Simulation summary

With PBEsol, we obtain for Cs2 Na1 Se2 Ta1 Te2 (C2, #5) a static relative permittivity of 8.4.

With r2SCAN, we obtain for As1 Bi1 O8 Ta2 (P-1, #2) a static relative permittivity of 25.2.

Calculations on Al1 In1 O2 (I4mm, #107) (-1% strain applied along the [110] axis) with PBEsol yield a static relative permittivity of 9.9.

Calculations on tetragonal strontium hafnium oxide ((001) in-plane biaxial strain of +2%) with r2SCAN yield a static relative permittivity of 71.4. Experiment gives unstrained SrHfO3 (Pnma) a static permittivity of 28 (single crystal).

With PBEsol, we obtain for Br2 Cd1 Cl4 Rb1 Sb1 (C2, #5) a static relative permittivity of 10.9.

With PBEsol, we obtain for lead tetroxide (Pbam, #55) ((100) in-plane biaxial strain of -0.75%) a static relative permittivity of 26.3. Measurements on unstrained Pb3O4 (P42/mbc) find a static permittivity of 17.8.

Calculations on Ca1 Ga2 Se2 Te2 (Cccm, #66) with r2SCAN yield a static relative permittivity of 14.6.

Calculations on Cl4 Cu1 Ga1 (I-4, #82) (ε_biax = +2% in the (001) plane, all other strains zero) with r2SCAN yield a static relative permittivity of 4.8.

With PBEsol, we obtain for Ca1 S4 Sr3 (P4/mmm, #123) ((100) in-plane biaxial strain of +3%) a static relative permittivity of 14.0.

With r2SCAN+D3(BJ)-ATM, we obtain for Al1 O3 Si1 (P-31m, #162) a static relative permittivity of 6.8.

With r2SCAN, we obtain for CaSnO3 (Cmcm) (+1% uniaxial strain along [100]) a static relative permittivity of 12.7. As measured, unstrained CaSnO3 (perovskite, Pnma) has a static permittivity of 14 (ceramic, 293 K, at 1 MHz).

Calculations on Ca2ZnSSe2 (Cmc21) with PBEsol yield a static relative permittivity of 9.2.

With r2SCAN+D3(BJ), we obtain for copper(I) tetracyanoborate (P-43m, #215) ((111) in-plane biaxial strain of -2.4%) a static relative permittivity of 3.4.

With PBEsol, we obtain for Ge1 Na2 Pb1 Se3 Te1 (Cm, #8) (remark: doubtful) a static relative permittivity of 30.4.

With PBEsol, we obtain for Cd1 Se2 Zn1 (P-4m2, #115) (ε_biax = +2% in the (001) plane, all other strains zero) (remark: doubtful) a static relative permittivity of 12.9.

Calculations on beta-CuCNS (P63mc, #186) with r2SCAN yield a static relative permittivity of 5.3.

Calculations on Mg1 Se4 Zn3 (Pm, #6) with r2SCAN yield a static relative permittivity of 8.7.

Calculations on monoclinic H2CdO2 ((001) in-plane biaxial strain of +1%) with PBEsol yield a static relative permittivity of 8.8.

With PBEsol, we obtain for Al7 Ca2 Ga1 O14 (P1, #1) (remark: doubtful: the cell may not be fully relaxed) a static relative permittivity of 13.2.

Calculations on Ba1 Br1 H1 S1 (P63mc, #186) with PBEsol yield a static relative permittivity of 7.4.

With PBEsol, we obtain for MgZn5S2Se4 (Cm) (-0.5% uniaxial strain along [001]) a static relative permittivity of 9.2.

Calculations on yttrium sulfofluoride (P63mc, #186) with PBEsol yield a static relative permittivity of 11.9.

With PBEsol, we obtain for Hf1 O6 Sn2 (P-31m, #162) (using the HfPt2O6 cell parameters) a static relative permittivity of 15.4.

With PBEsol, we obtain for lead niobate (C2/m, #12) a static relative permittivity of 28.6. Experiment gives PbNb2O6 (tungsten bronze) a static permittivity of 225 (ceramic, 298 K).